GaHgSSe, nanosheet
functional: LDA
work function: 6.20 eV

TiMoTe4, sheet, -1% uniaxial strain along a shortest lattice vector
functional: PBEsol
remark: doubtful
work function: 4.99 eV

PtS8Sn2V, nanosheet
functional: LDA
work function: 6.06 eV

GaHgSe2, nanosheet
functional: LDA
remark: doubtful
work function: 5.91 eV

Se4SnZr, nanosheet
functional: PBE
work function: 5.98 eV

BiSe4Ta, nanosheet, uniaxial strain of -1% in the sheet plane, transverse to the shortest primitive vector
functional: MS2
work function: 5.63 eV

TiMoSe4, sheet
functional: PBE
work function: 5.55 eV

WTeO6, sheet
functional: PBEsol
remark: doubtful
work function: 9.50 eV

SeSnTeZn, nanosheet
functional: WC
remark: doubtful
work function: 4.83 eV

CuO2Sn, nanosheet
functional: PBEsol
remark: doubtful
work function: 4.97 eV

carbon, nanosheet, uniaxial strain of +0.75% in the sheet plane, transverse to the shortest primitive vector
functional: PBEsol
remark: doubtful
work function: 4.34 eV

HfS3SeV, nanosheet
functional: PBEsol
remark: doubtful
work function: 5.64 eV

S2TaTe2Zr, nanosheet
functional: PBEsol
work function: 4.73 eV

HfSe2SnTe2, nanosheet
functional: PBEsol
work function: 5.56 eV

ReS4Sn, nanosheet
functional: PBE
work function: 5.45 eV

silicon ditelluride, nanosheet
functional: LDA
work function: 4.98 eV

Re2SSe3, nanosheet
functional: PBEsol
remark: doubtful
work function: 4.41 eV

Mo4SSeTe6, nanosheet, biaxial in-plane strain ε = -3%
functional: r2SCAN
remark: doubtful
work function: 4.70 eV

TaWSe4, sheet
functional: PBEsol
work function: 5.46 eV

cobalt phosphorus trisulfide, nanosheet
functional: PBEsol
work function: 4.79 eV

vanadium disulfide, nanosheet, uniaxially strained in-plane by +3%, normal to a shortest lattice vector, remaining dimensions unchanged
functional: PBEsol
work function: 5.50 eV

AuGaSeTe, nanosheet
functional: PBE
remark: doubtful
work function: 5.24 eV

iron(II) chromate, nanosheet, uniaxial strain of -3% in the sheet plane, transverse to the shortest primitive vector
functional: PBE+U
remark: doubtful
work function: 7.54 eV

CIY, nanosheet, biaxial in-plane strain ε = +1.2%
functional: rSCAN
work function: 4.53 eV

niobium disulphide, nanosheet
functional: rev-vdW-DF2
work function: 6.33 eV

Au2Se2Te, nanosheet
functional: LDA
remark: doubtful
work function: 4.98 eV

Se4SnTi, nanosheet, biaxial in-plane strain ε = +1.6%
functional: r2SCAN
work function: 6.07 eV

CoNbS4, nanosheet, +1% uniaxial strain along the shortest lattice vector
functional: PBE
work function: 5.18 eV

Te4TiZr, nanosheet, biaxial in-plane strain ε = -1.2%
functional: PBE
work function: 4.87 eV

S4SnTa, nanosheet, using the TaSnSe4 cell parameters
functional: PBE
work function: 5.59 eV

NbSe4W, nanosheet
functional: PBEsol
work function: 5.39 eV

Mn2VSbTe5, sheet, +2% biaxial strain in its plane
functional: PBEsol
remark: doubtful
work function: 4.94 eV